{"formula": "fcc Pb (100) grown on tetragonal Ca₃BN₃ (110)", "xc": "r2SCAN+rVV10", "shortest interfacial contact distance [angstrom]": 2.40, "interfacial dipole [eV]": 1.58}
{"formula": "Lu3Si5 on AlGaSb2(110)", "xc": "r2SCAN with HSE06 band edges", "remark": "this method failed a lab check: a barrier's change between two contacts on one III–V crystal; this method failed a lab check: a barrier's change between two nitrides or other such compounds on Si or Ge", "n-type Schottky barrier height [eV]": 0.371, "p-type Schottky barrier height [eV]": 0.477}
{"formula": "Ge–AlAs₀.₇₅P₀.₂₅ heterointerface on Ge(110)", "xc": "HSE06 with spin–orbit coupling", "band offset VBM(Ge) − VBM(AlAs₀.₇₅P₀.₂₅) [eV]": 1.34, "computed band gap of Ge [eV]": 0.716, "computed band gap of AlAs₀.₇₅P₀.₂₅ [eV]": 1.98}
{"formula": "CuZn (110) bonded to TaN (11−20) (ε-TaN type)", "xc": "r2SCAN+rVV10", "ideal work of separation (W_sep) [J m⁻²]": 1.70, "W_adh (upper limit 2 × metal surface energy) [J m⁻²]": 1.70, "contact angle (CA) [°]": 86.8, "equilibrium interfacial distance d0 [angstrom]": 1.95}
{"formula": "orthorhombic Ca₃SiO (110)/TiO₂ (110) (P4₂/mnm) interface", "xc": "r2SCAN+rVV10 with HSE06 band edges", "band offset VBM(Ca₃SiO) − VBM(TiO₂) [eV]": 3.33, "band offset CBM(Ca₃SiO) − CBM(TiO₂) [eV]": 0.510}
{"formula": "trigonal Si₃N₄ (10-10) grown on tetragonal Si₃Ge (112) [diamond structure (110)]", "xc": "r2SCAN+rVV10", "separation work [J m⁻²]": 2.61, "shortest interfacial contact distance [angstrom]": 1.72, "interfacial dipole [eV]": -0.435}
{"formula": "orthorhombic AgCu₂PS₄ (010)/rhombohedral KPrS₂ (0001) interface", "xc": "r2SCAN+rVV10 with HSE06 band edges", "remark": "4f levels left out", "band offset VBM(AgCu₂PS₄) − VBM(KPrS₂) [eV]": -1.92, "band offset CBM(AgCu₂PS₄) − CBM(KPrS₂) [eV]": -2.50}
{"formula": "orthorhombic BaSi₂O₅ (100)/cubic Li₂Te (111) interface", "xc": "r2SCAN+rVV10 with HSE06 band edges", "band offset VBM(BaSi₂O₅) − VBM(Li₂Te) [eV]": -3.20, "band offset CBM(BaSi₂O₅) − CBM(Li₂Te) [eV]": 0.557}